rhombohedral HfLa2MgO6(11-20) surface (space group R-3, #148), 11.4 Å thick by DFT (PBEsol) => EA 2.0 eV
rhombohedral CdCN2(11-20) surface (space group R-3m, #166), 12.3 Å thick by r2SCAN+D3(BJ) => IP 5.1 eV